Computed values

Task: estimate the r2SCAN + transition-state theory with r2SCAN vibrations result for the Si vacancy on the Mo/Si-terminated (110) surface of C11b MoSi₂ (without surface reconstruction) (remark: this method missed its lab check on pure metals' adatoms; this ideal face wouldn't be stable in equilibrium; may not be converged with the cell's size).
Answer: log10 of the surface mass-transport diffusivity δD in cm³/s at 100 °C (across [-110], stoichiometric crystal) -34.9, log10 of the surface mass-transport diffusivity δD in cm³/s at 300 °C (across [-110], stoichiometric crystal) -26.3 and log10 of the surface mass-transport diffusivity δD in cm³/s at 400 °C (across [-110], stoichiometric crystal) -23.9